DFT results

Gd<sub>6</sub>Ga<sub>2</sub>CO (Fm-3m, No. 225) | MACE-MPA-0 (machine-learned potential) (remark: doubtful: the cell and its end members may not have kept one structure) | ΔH<sub>mix</sub> relative to Gd<sub>3</sub>GaO (Pm-3m) and Gd<sub>3</sub>GaC (Pm-3m): -42.78 meV/atom